niobium nitride (space group Fm-3m, cubic)
functional: PBEsol
remark: without LO-TO splitting
top optical phonon: 405 cm-1